Computed values

Task: estimate the LAK + Boltzmann transport with a constant relaxation time result for KS₂Zr (R3̄m) (r²SCAN geometry) (remark: the same calculation in r2SCAN missed its lab check on Hall coefficients for a constant mean free path; the lattice has imaginary phonons at 295 K in one or more functionals; so anisotropic that a polycrystal's value can lie far from the mean).
Answer: ordinary RH (B ∥ a, B → 0, 295 K) -4.43 ×10⁻¹⁰ m³/C, ordinary weak-field Hall coefficient at 295 K with the field along the c axis (negative for electron-like carriers) -2.97 ×10⁻¹⁰ m³/C and direction-averaged ordinary low-field Hall coefficient RH at 295 K (negative for electrons) -3.95 ×10⁻¹⁰ m³/C

Q: What does r2SCAN + Boltzmann transport with a constant mean free path give for CaGe₂Rh₂ (I4/mmm) (r²SCAN geometry) (remark: this method missed its lab check; the mean Hall coefficient's sign depends on the scattering that is assumed; the bands' parts of the mean Hall coefficient nearly cancel, so unequal scattering could change even its sign)?
A: The ordinary RH (B ∥ a, B → 0, 295 K) is 2.49 ×10⁻¹⁰ m³/C, the ordinary weak-field Hall coefficient at 295 K with the field along the c axis (negative for electron-like carriers) is -5.02 ×10⁻¹⁰ m³/C and the direction-averaged ordinary low-field Hall coefficient RH at 295 K (negative for electrons) is -0.011 ×10⁻¹⁰ m³/C.

Q: What does HSE06 + Boltzmann transport with a constant relaxation time give for La3Os (Pnma) (r2SCAN structure, axes c < a < b) (remark: the same calculation in r2SCAN missed its lab check on Hall coefficients for a constant mean free path)?
A: The ordinary RH (B ∥ a, B → 0, 295 K) is 0.890 ×10⁻¹⁰ m³/C, the low-field Hall coefficient R0 for H ∥ b at T = 295 K is -1.77 ×10⁻¹⁰ m³/C, the ordinary weak-field Hall coefficient at 295 K with the field along the c axis (negative for electron-like carriers) is -11.3 ×10⁻¹⁰ m³/C and the direction-averaged ordinary low-field Hall coefficient RH at 295 K (negative for electrons) is -4.07 ×10⁻¹⁰ m³/C.

Task: estimate the PBEsol + Boltzmann transport with a constant mean free path result for AlLaSi₂ (P3̄m1) (r²SCAN geometry) (remark: the same calculation in r2SCAN missed its lab check; so anisotropic that a polycrystal's value can lie far from the mean).
Answer: ordinary RH (B ∥ a, B → 0, 295 K) -11.7 ×10⁻¹⁰ m³/C, ordinary weak-field Hall coefficient at 295 K with the field along the c axis (negative for electron-like carriers) -11.1 ×10⁻¹⁰ m³/C and direction-averaged ordinary low-field Hall coefficient RH at 295 K (negative for electrons) -11.5 ×10⁻¹⁰ m³/C

Task: estimate the r2SCAN+SOC + Boltzmann transport with a constant mean free path result for AlGeLa (I4₁md) (r²SCAN geometry) (remark: the same calculation in r2SCAN missed its lab check).
Answer: ordinary RH (B ∥ a, B → 0, 295 K) -17.4 ×10⁻¹⁰ m³/C, ordinary weak-field Hall coefficient at 295 K with the field along the c axis (negative for electron-like carriers) 32.4 ×10⁻¹⁰ m³/C and direction-averaged ordinary low-field Hall coefficient RH at 295 K (negative for electrons) -0.770 ×10⁻¹⁰ m³/C

Task: estimate the r2SCAN + Boltzmann transport with a constant mean free path result for NbPdSi (Pnma) (r2SCAN-relaxed structure, b < a < c) (remark: this method missed its lab check; the bands' parts of the mean Hall coefficient nearly cancel, so unequal scattering could change even its sign).
Answer: ordinary RH (B ∥ a, B → 0, 295 K) -2.44 ×10⁻¹⁰ m³/C, low-field Hall coefficient R0 for H ∥ b at T = 295 K -3.87 ×10⁻¹⁰ m³/C, ordinary weak-field Hall coefficient at 295 K with the field along the c axis (negative for electron-like carriers) -2.39 ×10⁻¹⁰ m³/C and direction-averaged ordinary low-field Hall coefficient RH at 295 K (negative for electrons) -2.90 ×10⁻¹⁰ m³/C

Q: What does r2SCAN+SOC + Boltzmann transport with a constant mean free path give for BaIn₄Ir (Pmma) (r2SCAN-optimized geometry with lattice parameters b < c < a) (remark: the same calculation in r2SCAN missed its lab check)?
A: The ordinary RH (B ∥ a, B → 0, 295 K) is 8.33 ×10⁻¹⁰ m³/C, the low-field Hall coefficient R0 for H ∥ b at T = 295 K is 17.9 ×10⁻¹⁰ m³/C, the ordinary weak-field Hall coefficient at 295 K with the field along the c axis (negative for electron-like carriers) is 8.22 ×10⁻¹⁰ m³/C and the direction-averaged ordinary low-field Hall coefficient RH at 295 K (negative for electrons) is 11.5 ×10⁻¹⁰ m³/C.

Q: What does r2SCAN + Boltzmann transport with a constant relaxation time give for TiRuSi (Ima2) (r2SCAN structure, axes c < a < b) (remark: this method missed its lab check on Hall coefficients for a constant mean free path; a component's sign depends on the scattering that is assumed; so anisotropic that a polycrystal's value can lie far from the mean)?
A: The ordinary RH (B ∥ a, B → 0, 295 K) is -4.16 ×10⁻¹⁰ m³/C, the low-field Hall coefficient R0 for H ∥ b at T = 295 K is 8.29 ×10⁻¹⁰ m³/C, the ordinary weak-field Hall coefficient at 295 K with the field along the c axis (negative for electron-like carriers) is -4.76 ×10⁻¹⁰ m³/C and the direction-averaged ordinary low-field Hall coefficient RH at 295 K (negative for electrons) is -0.208 ×10⁻¹⁰ m³/C.

Q: What does r2SCAN+SOC + Boltzmann transport with a constant relaxation time give for CaPd2As2 (I4/mmm) (r2SCAN structure) (remark: the same calculation in r2SCAN missed its lab check on Hall coefficients for a constant mean free path)?
A: The ordinary RH (B ∥ a, B → 0, 295 K) is -0.268 ×10⁻¹⁰ m³/C, the ordinary weak-field Hall coefficient at 295 K with the field along the c axis (negative for electron-like carriers) is -0.287 ×10⁻¹⁰ m³/C and the direction-averaged ordinary low-field Hall coefficient RH at 295 K (negative for electrons) is -0.274 ×10⁻¹⁰ m³/C.

Q: What does LAK + Boltzmann transport with a constant relaxation time give for Heusler CuAuZn2 (Fm-3m) (r2SCAN structure) (remark: the same calculation in r2SCAN missed its lab check on Hall coefficients for a constant mean free path; the lattice has imaginary phonons at 295 K in one or more functionals)?
A: The ordinary Hall coefficient for ωcτ ≪ 1 at 295 K (RH < 0 for electrons) is 0.426 ×10⁻¹⁰ m³/C.

Task: estimate the r2SCAN + Boltzmann transport with a constant mean free path result for Sb₂SrZn (Pnma) (r2SCAN-optimized geometry with lattice parameters b < c < a) (remark: this method missed its lab check; without dispersion, so weakly bound layers or chains may lie too far apart; its Fermi surface is small, so slight doping could change this greatly).
Answer: ordinary RH (B ∥ a, B → 0, 295 K) 512 ×10⁻¹⁰ m³/C, low-field Hall coefficient R0 for H ∥ b at T = 295 K 251 ×10⁻¹⁰ m³/C, ordinary weak-field Hall coefficient at 295 K with the field along the c axis (negative for electron-like carriers) 121 ×10⁻¹⁰ m³/C and direction-averaged ordinary low-field Hall coefficient RH at 295 K (negative for electrons) 295 ×10⁻¹⁰ m³/C

Task: estimate the r2SCAN + Boltzmann transport with electron-phonon scattering result for LiIr (P-6m2) (remark: this method missed its lab check on Hall coefficients for a constant mean free path; so anisotropic that a polycrystal's value can lie far from the mean; numerically unsure, as it hardly conducts in one direction).
Answer: ordinary RH (B ∥ a, B → 0, 295 K) 0.585 ×10⁻¹⁰ m³/C, ordinary weak-field Hall coefficient at 295 K with the field along the c axis (negative for electron-like carriers) 2.22 ×10⁻¹⁰ m³/C and direction-averaged ordinary low-field Hall coefficient RH at 295 K (negative for electrons) 1.13 ×10⁻¹⁰ m³/C

Q: What does RPBE + Boltzmann transport with electron-phonon scattering give for B2 CdLu (remark: the same calculation in r2SCAN missed its lab check on Hall coefficients for a constant mean free path)?
A: The ordinary Hall coefficient for ωcτ ≪ 1 at 295 K (RH < 0 for electrons) is -1.07 ×10⁻¹⁰ m³/C and the Hall mobility limited by electron-phonon scattering at T = 295 K is 7.1 cm²/(V s).

Task: estimate the LAK + Boltzmann transport with a constant relaxation time result for beta-YAl3 (R-3m) (r2SCAN structure) (remark: the same calculation in r2SCAN missed its lab check on Hall coefficients for a constant mean free path; the mean Hall coefficient's sign depends on the scattering that is assumed).
Answer: ordinary RH (B ∥ a, B → 0, 295 K) -0.851 ×10⁻¹⁰ m³/C, ordinary weak-field Hall coefficient at 295 K with the field along the c axis (negative for electron-like carriers) -7.68 ×10⁻¹⁰ m³/C and direction-averaged ordinary low-field Hall coefficient RH at 295 K (negative for electrons) -3.13 ×10⁻¹⁰ m³/C

Q: What does RPBE + Boltzmann transport with electron-phonon scattering give for B19 MoRh (Pmma) (b is the shortest and c the longest lattice vector) (remark: the same calculation in r2SCAN missed its lab check on Hall coefficients for a constant mean free path; the lattice has imaginary phonons at 295 K in one or more functionals)?
A: The ordinary RH (B ∥ a, B → 0, 295 K) is 2.42 ×10⁻¹⁰ m³/C, the low-field Hall coefficient R0 for H ∥ b at T = 295 K is 3.52 ×10⁻¹⁰ m³/C, the ordinary weak-field Hall coefficient at 295 K with the field along the c axis (negative for electron-like carriers) is 1.68 ×10⁻¹⁰ m³/C, the direction-averaged ordinary low-field Hall coefficient RH at 295 K (negative for electrons) is 2.54 ×10⁻¹⁰ m³/C and the Hall mobility μH limited by electron-phonon scattering (T = 295 K, from orientationally averaged quantities) is 19 cm²/(V s).

Task: estimate the HSE06 + Boltzmann transport with a constant relaxation time result for Nb₄O₆Sr (P4/mmm) (r²SCAN geometry) (remark: the same calculation in r2SCAN missed its lab check on Hall coefficients for a constant mean free path; the mean Hall coefficient's sign depends on the scattering that is assumed; so anisotropic that a polycrystal's value can lie far from the mean; numerically unsure, as it hardly conducts in one direction).
Answer: ordinary RH (B ∥ a, B → 0, 295 K) -6.13 ×10⁻¹⁰ m³/C, ordinary weak-field Hall coefficient at 295 K with the field along the c axis (negative for electron-like carriers) -3.25 ×10⁻¹⁰ m³/C and direction-averaged ordinary low-field Hall coefficient RH at 295 K (negative for electrons) -5.17 ×10⁻¹⁰ m³/C

Task: estimate the LAK + Boltzmann transport with a constant mean free path result for LiSn (P2/m) (r2SCAN-relaxed structure, b < a < c) (remark: the same calculation in r2SCAN missed its lab check; so anisotropic that a polycrystal's value can lie far from the mean).
Answer: direction-averaged ordinary low-field Hall coefficient RH at 295 K (negative for electrons) 1.34 ×10⁻¹⁰ m³/C

Q: What does PBEsol + Boltzmann transport with a constant mean free path give for rock-salt LaTe (Fm3̄m) (r²SCAN geometry) (remark: the same calculation in r2SCAN missed its lab check; without dispersion, so weakly bound layers or chains may lie too far apart)?
A: The ordinary Hall coefficient for ωcτ ≪ 1 at 295 K (RH < 0 for electrons) is -3.28 ×10⁻¹⁰ m³/C.

Q: What does r2SCAN + Boltzmann transport with electron-phonon scattering give for Au₄Sc (I4/m) (remark: this method missed its lab check on Hall coefficients for a constant mean free path)?
A: The ordinary RH (B ∥ a, B → 0, 295 K) is 2.36 ×10⁻¹⁰ m³/C, the ordinary weak-field Hall coefficient at 295 K with the field along the c axis (negative for electron-like carriers) is -0.612 ×10⁻¹⁰ m³/C, the direction-averaged ordinary low-field Hall coefficient RH at 295 K (negative for electrons) is 1.37 ×10⁻¹⁰ m³/C and the Hall mobility μH limited by electron-phonon scattering (T = 295 K, from orientationally averaged quantities) is 13 cm²/(V s).

Task: estimate the LAK + Boltzmann transport with a constant mean free path result for LaSn2 (Cmmm) (r2SCAN structure, axes a < c < b) (remark: the same calculation in r2SCAN missed its lab check).
Answer: ordinary RH (B ∥ a, B → 0, 295 K) 8.24 ×10⁻¹⁰ m³/C, low-field Hall coefficient R0 for H ∥ b at T = 295 K -4.12 ×10⁻¹⁰ m³/C, ordinary weak-field Hall coefficient at 295 K with the field along the c axis (negative for electron-like carriers) 2.91 ×10⁻¹⁰ m³/C and direction-averaged ordinary low-field Hall coefficient RH at 295 K (negative for electrons) 2.34 ×10⁻¹⁰ m³/C

Q: What does LAK + Boltzmann transport with a constant relaxation time give for MgCu2-type BaPt₂ (r²SCAN geometry) (remark: the same calculation in r2SCAN missed its lab check on Hall coefficients for a constant mean free path; the mean Hall coefficient's sign depends on the scattering that is assumed)?
A: The ordinary Hall coefficient for ωcτ ≪ 1 at 295 K (RH < 0 for electrons) is 3.55 ×10⁻¹⁰ m³/C.

Q: What does r2SCAN + Boltzmann transport with electron-phonon scattering give for CoO₂Pt delafossite (remark: this method missed its lab check on Hall coefficients for a constant mean free path; so anisotropic that a polycrystal's value can lie far from the mean; numerically unsure, as it hardly conducts in one direction; the functionals disagree on the Hall coefficient's sign)?
A: The ordinary RH (B ∥ a, B → 0, 295 K) is -11.6 ×10⁻¹⁰ m³/C, the ordinary weak-field Hall coefficient at 295 K with the field along the c axis (negative for electron-like carriers) is -1.80 ×10⁻¹⁰ m³/C and the direction-averaged ordinary low-field Hall coefficient RH at 295 K (negative for electrons) is -8.35 ×10⁻¹⁰ m³/C.

Task: estimate the r2SCAN+SOC + Boltzmann transport with a constant relaxation time result for Bi₄La₃Pt₃ (I4̄3d) (r²SCAN geometry) (remark: the same calculation in r2SCAN missed its lab check on Hall coefficients for a constant mean free path; without dispersion, so weakly bound layers or chains may lie too far apart).
Answer: ordinary Hall coefficient for ωcτ ≪ 1 at 295 K (RH < 0 for electrons) 11.1 ×10⁻¹⁰ m³/C

Q: What does PBEsol + Boltzmann transport with a constant relaxation time give for BaCu8As4 (I4/m) (r2SCAN structure) (remark: the same calculation in r2SCAN missed its lab check on Hall coefficients for a constant mean free path; so anisotropic that a polycrystal's value can lie far from the mean)?
A: The ordinary RH (B ∥ a, B → 0, 295 K) is 4.91 ×10⁻¹⁰ m³/C, the ordinary weak-field Hall coefficient at 295 K with the field along the c axis (negative for electron-like carriers) is 8.15 ×10⁻¹⁰ m³/C and the direction-averaged ordinary low-field Hall coefficient RH at 295 K (negative for electrons) is 5.99 ×10⁻¹⁰ m³/C.